{"formula": "rhombohedral Ti3MnCo4", "sg": "R-3m", "xc": "r2SCAN", "atomic volume [Å³ per atom]": 12.9}
{"formula": "hexagonal SrMgCu2", "sg": "P6_3/mmc", "xc": "r2SCAN", "atomic volume [Å³ per atom]": 22.9}